Simulation summary

According to r²SCAN, the In1 La1 Pb5 (31-1) surface in Cm (slab: large) has a hydrogen adsorption energy calculated with the r²SCAN functional of 0.10 eV, a CO adsorption energy (r2SCAN) of -0.71 eV and a r2SCAN adsorption energy of H relative to that of CO of 0.81 eV.
At the r²SCAN level, B3 Hg1 Sc1 Zr1 in P-3m1 shows a shear modulus μ of 65 GPa and a Young's modulus of 169 GPa.
At the r²SCAN level, NaSc8(NH)(NH2)3F20 in Pm shows a self-trapping energy of the hole polaron of 1.52 eV and a depth of the hole polaron level of 3.02 eV.
According to r²SCAN, Be3 Hg1 Te6 Zn2 in Pmc21 has a heat of formation of -0.42 eV per atom.